Compound & Symmetry & Method & E$_{form}$ [eV atom⁻¹] \\
\hline
TiCu$_2$Gd$_2$SmLaO$_{10}$ & P2$_1$ & r2SCAN+U & -3.05 \\